DFT results

compound; symmetry; theory; result
CaSc2O4; Fd-3m; DFT (r2SCAN); "minimum optical phonon frequency ω_min at the Γ point (imaginary modes negative) 158.0 cm-1; ε∞ (isotropic average) 3.781; n_avg (long-wavelength limit, mean over directions) 1.945; extraordinary minus ordinary refractive index 0.000"
IrRhAgGa; F-43m; DFT-PBEsol; minimum optical phonon frequency ω_min at the Γ point (imaginary modes negative) 128.7 cm-1